[DFT (r2SCAN)] Mo7WCr (Fmm2): density ρ = 10.99 g/cm3, mean distance to the closest neighbouring atom = 2.679 angstrom, cell parameter a = 3.127 angstrom, unit-cell parameter b = 13.25 angstrom, unit cell dimension c = 13.23 angstrom, average distance from Mo to its 8 nearest neighbors = 2.709 angstrom
[r2SCAN+D3(BJ)] Al3InSe4 (Cm): density ρ = 4.091 g/cm3, mean distance to the closest neighbouring atom = 2.455 angstrom, cell parameter a = 33.81 angstrom, unit-cell parameter b = 3.801 angstrom, unit cell dimension c = 6.588 angstrom, angle β between the conventional lattice vectors a and c = 101.1 °
[DFT (r2SCAN)] VMo3Ge8 (Immm): density ρ = 8.536 g/cm3, mean distance to the closest neighbouring atom = 2.660 angstrom, cell parameter a = 4.671 angstrom, unit-cell parameter b = 8.200 angstrom, unit cell dimension c = 9.344 angstrom, average distance from Mo to its 10 nearest neighbors = 2.709 angstrom
[r2SCAN+D3(BJ)] PtPdSeS3 (Cm): density ρ = 6.524 g/cm3, mean distance to the closest neighbouring atom = 2.398 angstrom, cell parameter a = 11.26 angstrom, unit-cell parameter b = 3.560 angstrom, unit cell dimension c = 6.156 angstrom, angle β between the conventional lattice vectors a and c = 100.5 °
[DFT (r2SCAN)] Pt4I3Br9 (P1): density ρ = 6.540 g/cm3, mean distance to the closest neighbouring atom = 2.498 angstrom, cell parameter a = 6.636 angstrom, unit-cell parameter b = 6.637 angstrom, unit cell dimension c = 12.75 angstrom, average distance from I to its 2 nearest neighbors = 2.624 angstrom
[DFT (r2SCAN)] Pd₂In₂Ga (No. 8): density ρ = 8.980 g/cm3, mean distance to the closest neighbouring atom = 2.646 angstrom, average distance from In to its 6 nearest neighbors = 2.774 angstrom, average distance from Ga to its 6 nearest neighbors = 2.810 angstrom
[DFT (r2SCAN)] Nb3GeC (Cmcm): density ρ = 8.184 g/cm3, mean distance to the closest neighbouring atom = 2.283 angstrom, cell parameter a = 3.344 angstrom, unit-cell parameter b = 10.55 angstrom, unit cell dimension c = 8.358 angstrom, average distance from Ge to its 8 nearest neighbors = 2.694 angstrom
[DFT (r2SCAN)] In₂FeCo₉N₃ (No. 164): density ρ = 8.722 g/cm3, mean distance to the closest neighbouring atom = 2.047 angstrom, cell parameter a = 5.368 angstrom, unit cell dimension c = 6.545 angstrom, average distance from Fe to its 12 nearest neighbors = 2.640 angstrom, average distance from In to its 12 nearest neighbors = 2.701 angstrom
[r2SCAN+D3(BJ)] Fe₈S₄TeSe₃ (No. 107): density ρ = 5.607 g/cm3, mean distance to the closest neighbouring atom = 2.181 angstrom, cell parameter a = 7.241 angstrom, unit cell dimension c = 10.62 angstrom, average distance from Se to its 4 nearest neighbors = 2.288 angstrom, average distance from Te to its 4 nearest neighbors = 2.453 angstrom
[rVV10] Pd₂TeSeO₆ (No. 8): density ρ = 5.672 g/cm3, mean distance to the closest neighbouring atom = 1.883 angstrom, cell parameter a = 8.129 angstrom, unit-cell parameter b = 7.114 angstrom, angle β between the conventional lattice vectors a and c = 126.2 °, average distance from Se to its 3 nearest neighbors = 1.786 angstrom
[DFT (r2SCAN)] Mg₃Ge₂ (No. 127): density ρ = 3.667 g/cm3, mean distance to the closest neighbouring atom = 2.675 angstrom, cell parameter a = 6.951 angstrom, unit cell dimension c = 4.089 angstrom, average Ge nearest-neighbor distance = 2.485 angstrom
[DFT (r2SCAN)] La₃LuCo₂Sn₅ (No. 8): density ρ = 7.829 g/cm3, mean distance to the closest neighbouring atom = 2.810 angstrom, cell parameter a = 14.24 angstrom, unit-cell parameter b = 4.529 angstrom, unit cell dimension c = 11.00 angstrom, angle β between the conventional lattice vectors a and c = 128.8 °
[DFT (r2SCAN)] In4AsPSb2 (I-4): density ρ = 5.434 g/cm3, mean distance to the closest neighbouring atom = 2.652 angstrom, cell parameter a = 6.286 angstrom, unit cell dimension c = 12.51 angstrom, average distance from P to its 4 nearest neighbors = 2.582 angstrom, average distance from As to its 4 nearest neighbors = 2.656 angstrom
[DFT (r2SCAN)] Sc₂Bi₂TeSe (No. 99): density ρ = 7.506 g/cm3, mean distance to the closest neighbouring atom = 2.895 angstrom, average distance from Te to its 5 nearest neighbors = 3.044 angstrom, average distance from Se to its 5 nearest neighbors = 3.043 angstrom
[DFT (r2SCAN)] LaPt₄Pd (No. 191): density ρ = 15.27 g/cm3, mean distance to the closest neighbouring atom = 2.768 angstrom, cell parameter a = 5.404 angstrom, unit cell dimension c = 8.822 angstrom, average distance from Pd to its 6 nearest neighbors = 2.708 angstrom
[hybrid DFT (HSE06)] Co₃RhAs₄S₄ (No. 146): density ρ = 6.695 g/cm3, mean distance to the closest neighbouring atom = 2.280 angstrom, cell parameter a = 7.928 angstrom, unit cell dimension c = 9.673 angstrom, average distance from Rh to its 6 nearest neighbors = 2.389 angstrom, average distance from Co to its 6 nearest neighbors = 2.319 angstrom